First-principles data

DFT (LDA) predicts that Pd substituting for Al in Ti3Al (P63/mmc) (1 in 6) has a computed energy of the lowest unoccupied state relative to the highest occupied state of 0.000 eV. DFT (r2SCAN) gives Cu3ZnF8 (Cm) a density of states within about 0.4 eV of the Fermi energy of 0.119 states/eV per atom, a near-E_F spin polarization of -97.54 % and a largest local spin magnetic moment μ_spin of 0.821 μ_B. PET-MAD-S 1.6 (machine-learned potential) gives the (010) facet of monoclinic PtAuAg2 (C2/m) (4.2 Å film) a surface formation energy of 1.3 J m-2. rMS-RPBEl predicts that monoclinic Mg2B (C2/m) has a mean atomic volume of 16 A^3/atom. DFT-PBEsol gives the (100) facet of tetragonal YPt2GaSi (P4/nmm) (4.1 Å film) a surface formation energy of 1.4 J m-2. hybrid DFT (HSE06) predicts that a thin (100)-oriented layer of TiIrAl2 (about 8 Å thick) has a density of states within about 0.2 eV of the Fermi energy of 0.313 states/eV per atom. hybrid DFT (HSE06) predicts that a neutral Ir-on-Ni antisite in a sheet of IrNi3Se8 (36-atom cell) has a work function Φ of 5.7 eV. DFT (r2SCAN) predicts that the (11-20) facet of rhombohedral lead hafnate (PbHfO3) (R-3) (11.0 Å film) has a surface formation energy of 0.8 J m-2. DFT (r2SCAN) predicts that the (101) facet of tetragonal FePt2 (I41/amd) (7.6 Å film) has a density of states within about 0.2 eV of the Fermi energy of 0.682 states/eV per atom, a near-E_F spin polarization of -29.13 % and a largest local spin magnetic moment μ_spin of 3.537 μ_B. PBEsol+DMFT gives a C dopant on a Ni site in trirutile nickel tantalate (1 in 4) a max. long-lived d moment (PM state) of 1.875 μ_B and a highest instantaneous on-site magnetic moment of the d electrons of 1.912 μ_B. r2SCAN-L predicts that Hf2VN3 (P-3m1) (remark: doubtful: it includes the strain energy of another functional's geometry) has a formation energy of -1.6 eV/atom. DFT-PBEsol predicts that the (11-20) facet of rhombohedral lanthanum ferrite (LaFeO3) (R-3c) (8.2 Å film) has a work function Φ of 4.3 eV.